CH3C(CH2)OH/W(110) by rev-vdW-DF2 → nearest-neighbour C_ads–W_surf distance 2.18 Å, nearest-neighbour H_ads–W_surf distance 2.06 Å, nearest-neighbour O_ads–W_surf distance 2.26 Å, intra-adsorbate C–H bond length 1.16 Å, length of the longest C-C bond within the adsorbed species 1.52 Å, intra-adsorbate C–O bond length 1.49 Å